compound	method	remark	log10 of the forward rate constant in s⁻¹ at 200 °C	log10 of the forward rate constant in s⁻¹ at 300 °C	log10 of the forward rate constant in s⁻¹ at 400 °C	log10 of the reverse rate constant in s⁻¹ at 300 °C, per site at unit coverages
surface reaction MoI(ads) → Mo(ads) + I(ads) on Mo(110)	harmonic transition-state theory on rev-vdW-DF2	this method missed its lab check on barriers	10.5	10.8	11.0	10.0